Computed values

Within HSE06 with spin–orbit coupling, ordered Ga0.5Al0.5Sb0.5As0.5 (R3m) is found to have a undoped Seebeck coefficient with scattering by density of states (300 K) of -78 μV/K, a undoped Seebeck coefficient with scattering by density of states (600 K) of -74 μV/K and a undoped Seebeck coefficient with scattering by density of states (900 K) of -72 μV/K. Within HSE06 with spin–orbit coupling, Li4Ba3Sn8 (C2/m) is found to have a undoped Seebeck coefficient with scattering by density of states (300 K) of -2 μV/K and a undoped Seebeck coefficient with scattering by density of states (600 K) of -7 μV/K. orthorhombic SiP (Cmc21) was studied in r²SCAN with spin–orbit coupling, where its undoped Seebeck coefficient with scattering by density of states (600 K) equals -541 μV/K. Within HSE06 with spin–orbit coupling, AlSiP (R3m) is found to have a undoped Seebeck coefficient with scattering by density of states (900 K) of 29 μV/K. Within HSE06 with spin–orbit coupling, ScSb3S6 (P21/m) is found to have a undoped Seebeck coefficient with scattering by density of states (600 K) of -534 μV/K. Within HSE06 with spin–orbit coupling, Ba3Bi2MgO9 (P-3m1) is found to have a undoped Seebeck coefficient with scattering by density of states (600 K) of -543 μV/K and a undoped Seebeck coefficient with scattering by density of states (900 K) of -333 μV/K. Within r²SCAN with spin–orbit coupling, Y3CuSiS7 (P63) is found to have a undoped Seebeck coefficient with scattering by density of states (900 K) of -1053 μV/K. Within r²SCAN with spin–orbit coupling, hexagonal Sb2Te (P-3m1) (remark: The undoped crystal's own electrons and holes change the coefficient by 10 μV/K or more up to 10¹⁹ per cm³ at 300 K, up to 10²⁰ at 600 K and up to 10²⁰ at 900 K, and the second set's often at heavier doping and lower temperature too. Those values, of which some even have their sign reversed, hang on the gap, and on giving electrons and holes the same relaxation time. r2SCAN can close a real gap) is found to have a undoped Seebeck coefficient with scattering by density of states (600 K) of 46 μV/K and a undoped Seebeck coefficient with scattering by density of states (900 K) of 34 μV/K.